[vdW-DF3-opt1] Cd₃Mg₃S₂Se₄ (P3m1, trigonal): calculated lowest direct band-gap energy E_dir = 1.264 eV
[HSE06 hybrid DFT] Ti₆Ga₂C (Fm3̄m, cubic) (remark: doubtful): cell volume per atom = 15.1 Å³/atom
[SevenNet-0+D3(BJ) (machine-learned potential)] Be₂Sn₂P₃As (C2, monoclinic): cell volume per atom = 19.9 Å³/atom
[HSE06 hybrid DFT] tetragonal thallium indium ditelluride, at 6 GPa: calculated lowest direct band-gap energy E_dir = 0.523 eV
[AM05] Cs₄Au₂HCl (P2/m, monoclinic): calculated energy gap = 2.20 eV
[HSE06 hybrid DFT] Pd₂Cl₅F₃ (Cm, monoclinic), -2.4% biaxial strain in the (001) plane: calculated energy gap = 1.25 eV
[r2SCAN meta-GGA] Cs2NaAsBrCl5 (I4mm): cell volume per atom = 30.1 Å³/atom
[HSE06 hybrid DFT] Ti2SeO (P-62m): calculated energy gap = 0.00 eV